orthorhombic Al2SiO5 (space group Pnnm, no. 58), interstitial silicon (Si_i), in the growth that favours it most / r2SCAN with HSE06 band edges / formation energy at the VBM for charge state -2 16.45 eV / formation energy at the VBM for charge state -3 23.19 eV
tetragonal Cu2BeSiSe4 (space group I-42m, no. 121), copper vacancy (VCu), in the growth that favours it most / r2SCAN with HSE06 band edges / formation energy at the VBM for charge state 0 0.59 eV / formation energy at the VBM for charge state -1 0.67 eV
hexagonal Cs3B6H12Se4Br (space group P63mc, no. 186), antisite selenium on the boron sublattice (SeB), site 6c at 0.23 0.77 0.37, in equilibrium with the phases into which the crystal would decompose / r2SCAN with HSE06 band edges / formation energy at the VBM for charge state +1 -0.04 eV / formation energy at the VBM for charge state 0 2.01 eV / formation energy at the VBM for charge state -1 4.40 eV
monoclinic Ti2RhIrAs2 (space group Pm, no. 6), phosphorus substituting for arsenic (PAs), site 1b at 0.62 0.5 0.38, in the growth that favours it most / r2SCAN with HSE06 band edges / formation energy at the VBM for charge state 0 0.44 eV